At the LAK on r2SCAN geometries level, an O atom (bonded to 1 Ga and 2 Zn at 1.83 to 1.93 Å) in amorphous InGaZnO4 of low density (4.75 g/cm³) (defect-free, quenched sample 5) (remark: such values missed their lab check; a learned potential made the glass) shows an oxygen-17 quadrupolar coupling C_Q of 4.38 MHz.
At the r²SCAN level, an O atom (bonded to 3 In and 1 Zn; 2.59 Å from the defect) at an O vacancy holding one H (charge +1; as H on metal; the missing O was bonded to 4 In and 1 Zn; nearest metals Zn at 1.9 Å, In at 2.4 Å, In at 2.6 Å, In at 2.8 Å and In at 2.8 Å) in amorphous In-Zn-O with In:Zn = 5:1 (remark: such values missed their lab check; a learned potential made the glass) shows an oxygen-17 quadrupolar coupling C_Q of 3.64 MHz and an asymmetry parameter η of the electric field gradient tensor of 0.60.
According to LAK on r2SCAN geometries, an O atom (bonded to 2 In and 2 Zn at 1.97 to 2.25 Å) in amorphous In-Zn-O with In:Zn = 1:1 (defect-free, quenched sample 1) (remark: such values missed their lab check; a learned potential made the glass) has an oxygen-17 quadrupolar coupling C_Q of 0.67 MHz.
According to HSE06 on r2SCAN geometries, an O atom (bonded to 3 Ga; 2.88 Å from the defect) at an O vacancy holding one H (charge +1; as H on metal; the missing O was bonded to 1 In and 2 Ga; nearest metals Ga at 1.8 Å, In at 2.2 Å, Ga at 2.3 Å, Ga at 3.4 Å and Ga at 3.7 Å) in amorphous In-Ga-O with In:Ga = 1:5 (remark: such values missed their lab check; a learned potential made the glass) has an oxygen-17 quadrupolar coupling C_Q of 5.11 MHz.
According to LAK on r2SCAN geometries, an O atom (bonded to 1 Ga and 3 Zn at 1.87 to 2.12 Å) in amorphous Ga-Zn-O with Ga:Zn = 1:1 (defect-free, quenched sample 1) (remark: such values missed their lab check; a learned potential made the glass) has an oxygen-17 quadrupolar coupling C_Q of 2.11 MHz.
At the LAK on r2SCAN geometries level, an O atom (bonded to 1 In, 1 Ga and 1 Zn; 3.53 Å from the defect) at interstitial H (charge +1; as a hydroxyl; nearest metals In at 2.5 Å, Zn at 2.5 Å, Zn at 2.5 Å, Ga at 2.7 Å and Ga at 3.0 Å) in amorphous oxide with a metal composition of In:Ga:Zn = 3:1:2 (remark: such values missed their lab check; a learned potential made the glass) shows an oxygen-17 quadrupolar coupling C_Q of 4.02 MHz.
At the LAK on r2SCAN geometries level, an O atom (bonded to 3 In and 1 Zn; 2.63 Å from the defect) at an O vacancy (charge +2; the missing O was bonded to 3 In; nearest metals In at 2.2 Å, In at 2.5 Å, Ga at 2.7 Å, Zn at 2.7 Å and Zn at 2.8 Å) in amorphous In-Ga-Zn oxide (In:Ga:Zn = 2:1:1) (remark: such values missed their lab check; a learned potential made the glass; includes a lasting rearrangement of the glass) shows an oxygen-17 quadrupolar coupling C_Q of -2.87 MHz.
At the HSE06 on r2SCAN geometries level, an O atom (bonded to 2 In, 1 Ga and 1 Zn at 1.82 to 2.17 Å) in amorphous oxide with a metal composition of In:Ga:Zn = 10:1:1 (defect-free, quenched sample 1) (remark: such values missed their lab check; a learned potential made the glass) shows an oxygen-17 quadrupolar coupling C_Q of -2.22 MHz.
According to LAK on r2SCAN geometries, an O atom (bonded to 2 In, 1 Ga and 1 Zn; 3.15 Å from the defect) at an O vacancy (charge +2; the missing O was bonded to 1 In, 1 Ga and 2 Zn; nearest metals Zn at 2.3 Å, Zn at 2.3 Å, Ga at 2.9 Å, Ga at 3.2 Å and In at 3.7 Å) in amorphous oxide with a metal composition of In:Ga:Zn = 4:2:3 (remark: such values missed their lab check; a learned potential made the glass; includes a lasting rearrangement of the glass) has an oxygen-17 quadrupolar coupling C_Q of -3.06 MHz.
At the HSE06 on r2SCAN geometries level, an O atom (bonded to 4 In; 3.47 Å from the defect) at interstitial H (charge +1; as a hydroxyl; nearest metals In at 2.5 Å, In at 2.6 Å, In at 2.9 Å, In at 3.1 Å and In at 3.3 Å) in am-In2O3 (remark: such values missed their lab check; a learned potential made the glass; the structure isn't a minimum in HSE06) shows an oxygen-17 quadrupolar coupling C_Q of 3.74 MHz.
At the LAK on r2SCAN geometries level, an O atom (bonded to 3 Ga; 2.65 Å from the defect) (the higher in coupling of 2 such) at interstitial H (charge -1; as H on metal; nearest metals Ga at 1.6 Å, Ga at 2.8 Å, Ga at 2.9 Å, Ga at 3.0 Å and Ga at 3.2 Å) in am-Ga2O3 (remark: such values missed their lab check; a learned potential made the glass; usually not the lowest form at this charge) shows an oxygen-17 quadrupolar coupling C_Q of 5.96 MHz.
At the LAK on r2SCAN geometries level, an O atom (neighbours Ga at 1.79 Å (which has 4 O), Zn at 1.93 Å (4 O), Zn at 1.99 Å (4 O); 3.57 Å from the defect) at an O vacancy holding one H (charge +1; as H on metal; the missing O was bonded to 1 In, 2 Ga and 1 Zn; nearest metals Ga at 1.8 Å, Zn at 1.9 Å, In at 2.6 Å, Ga at 2.9 Å and Ga at 3.3 Å) in amorphous oxide with a metal composition of In:Ga:Zn = 1:3:6 (remark: such values missed their lab check; a learned potential made the glass; includes a lasting rearrangement of the glass) shows an oxygen-17 quadrupolar coupling C_Q of 4.84 MHz and an asymmetry parameter η of the electric field gradient tensor of 0.69.
At the HSE06 on r2SCAN geometries level, an O atom (bonded to 3 In and 1 Zn; to 3 In without the defect; 3.42 Å from the defect) at an O vacancy (charge +2; the missing O was bonded to 3 In and 1 Zn; nearest metals Zn at 1.9 Å, In at 2.3 Å, In at 2.6 Å, In at 2.7 Å and In at 3.2 Å) in amorphous In-Zn oxide (In:Zn = 2:1) (remark: such values missed their lab check; a learned potential made the glass) shows an oxygen-17 quadrupolar coupling C_Q of 4.07 MHz.
According to LAK on r2SCAN geometries, an O atom (bonded to 3 In; 3.03 Å from the defect) at an O vacancy holding two H (charge +2; as one H on metal and a hydroxyl; the missing O was bonded to 4 In; nearest metals In at 2.1 Å, In at 2.2 Å, In at 2.3 Å, In at 2.7 Å and In at 3.6 Å) in amorphous oxide with a metal composition of In:Ga:Zn = 4:1:1 (remark: such values missed their lab check; a learned potential made the glass; includes a lasting rearrangement of the glass) has an oxygen-17 quadrupolar coupling C_Q of 4.67 MHz.
At the LAK on r2SCAN geometries level, an O atom (bonded to 1 In and 3 Zn; to 4 Zn without the defect; 3.01 Å from the defect) at interstitial H (charge -1; as H on metal; nearest metals Zn at 1.6 Å, Zn at 1.7 Å, Zn at 2.4 Å, Zn at 2.6 Å and Zn at 3.1 Å) in amorphous In-Zn-O with In:Zn = 1:5 (remark: such values missed their lab check; a learned potential made the glass; usually not the lowest form at this charge) shows an oxygen-17 quadrupolar coupling C_Q of -1.15 MHz.
According to LAK on r2SCAN geometries, an O atom (bonded to 2 Ga and 1 Zn; 3.16 Å from the defect) at an O vacancy holding two H (charge +2; as one H on metal and a hydroxyl; the missing O was bonded to 3 Ga; nearest metals Ga at 1.6 Å, Ga at 2.0 Å, Ga at 2.7 Å, Ga at 3.4 Å and Ga at 3.4 Å) in amorphous Ga-Zn-O with Ga:Zn = 2:1 (remark: such values missed their lab check; a learned potential made the glass; includes a lasting rearrangement of the glass) has an oxygen-17 quadrupolar coupling C_Q of -5.47 MHz.
According to HSE06 on r2SCAN geometries, an O atom (bonded to 1 In, 1 Ga and 2 Zn; 3.28 Å from the defect) at an O vacancy holding two H (charge +2; as one H on metal and a hydroxyl; the missing O was bonded to 4 Zn; nearest metals Zn at 2.0 Å, Zn at 2.3 Å, Zn at 2.3 Å, Zn at 2.3 Å and Zn at 3.5 Å) in amorphous oxide with a metal composition of In:Ga:Zn = 1:1:4 (remark: such values missed their lab check; a learned potential made the glass) has an oxygen-17 quadrupolar coupling C_Q of -1.82 MHz.
At the r²SCAN level, an O atom (bonded to 2 Ga and 1 Zn; 2.98 Å from the defect) at an O vacancy holding two H (charge 0; as two H on metals; the missing O was bonded to 1 In and 2 Ga; nearest metals Ga at 1.8 Å, In at 2.1 Å, Ga at 2.5 Å, Zn at 3.3 Å and Ga at 3.4 Å) in amorphous oxide with a metal composition of In:Ga:Zn = 2:3:1 (remark: such values missed their lab check; a learned potential made the glass) shows an oxygen-17 quadrupolar coupling C_Q of 5.46 MHz and an asymmetry parameter η of the electric field gradient tensor of 0.47.
At the LAK on r2SCAN geometries level, an O atom (bonded to 3 In and 1 Zn; 3.23 Å from the defect) at interstitial H (charge -1; as a hydroxyl; nearest metals In at 2.6 Å, In at 2.6 Å, Zn at 2.7 Å, Zn at 2.8 Å and Zn at 3.0 Å) in amorphous oxide with a metal composition of In:Ga:Zn = 2:1:2 (remark: such values missed their lab check; a learned potential made the glass; it may ionize in a larger cell; metals trap two of the electrons, and in HSE06 such forms are almost never as stable as charge +1; includes a lasting rearrangement of the glass) shows an oxygen-17 quadrupolar coupling C_Q of 3.29 MHz.
At the r²SCAN level, an O atom (bonded to 2 In and 1 Ga; 2.03 Å from the defect) at an O vacancy (charge 0; the missing O was bonded to 4 In; nearest metals In at 1.9 Å, In at 2.1 Å, In at 2.2 Å, Ga at 3.3 Å and In at 3.6 Å) in amorphous In-Ga-O with In:Ga = 1:2 (remark: such values missed their lab check; a learned potential made the glass) shows an oxygen-17 quadrupolar coupling C_Q of 5.16 MHz and an asymmetry parameter η of the electric field gradient tensor of 0.52.
At the HSE06 on r2SCAN geometries level, an O atom (bonded to 3 In and 1 Zn at 1.93 to 2.26 Å) in amorphous In-Ga-Zn oxide (In:Ga:Zn = 5:1:3) (defect-free, quenched sample 2) (remark: such values missed their lab check; a learned potential made the glass) shows an oxygen-17 quadrupolar coupling C_Q of 2.29 MHz.
At the r²SCAN level, an O atom (bonded to 2 In and 1 Ga; 3.03 Å from the defect) at interstitial H (charge -1; as a hydroxyl; nearest metals In at 2.6 Å, In at 2.6 Å, In at 2.6 Å, In at 2.8 Å and In at 3.1 Å) in amorphous In-Ga oxide (In:Ga = 3:1) (remark: such values missed their lab check; a learned potential made the glass; it may ionize in a larger cell; metals trap two of the electrons, and in HSE06 such forms are almost never as stable as charge +1; includes a lasting rearrangement of the glass) shows an oxygen-17 quadrupolar coupling C_Q of 3.35 MHz and an asymmetry parameter η of the electric field gradient tensor of 0.34.
According to HSE06 on r2SCAN geometries, an O atom (bonded to 1 In and 3 Zn; 3.94 Å from the defect) at interstitial H (charge -1; as a hydroxyl; nearest metals Zn at 2.5 Å, Zn at 2.5 Å, Zn at 2.6 Å, Zn at 2.6 Å and In at 2.7 Å) in amorphous In-Zn-O with In:Zn = 1:2 (remark: such values missed their lab check; a learned potential made the glass; it may ionize in a larger cell; metals trap two of the electrons, and in HSE06 such forms are almost never as stable as charge +1; the sign means little, as η is near 1) has an oxygen-17 quadrupolar coupling C_Q of -2.44 MHz.
At the LAK on r2SCAN geometries level, an O atom (bonded to 3 Ga; 3.90 Å from the defect) at interstitial H (charge +1; as a hydroxyl; nearest metals Ga at 2.5 Å, Zn at 2.6 Å, Ga at 2.8 Å, Ga at 3.4 Å and Zn at 3.5 Å) in amorphous Ga-Zn oxide (Ga:Zn = 5:1) (remark: such values missed their lab check; a learned potential made the glass; includes a lasting rearrangement of the glass) shows an oxygen-17 quadrupolar coupling C_Q of 5.43 MHz.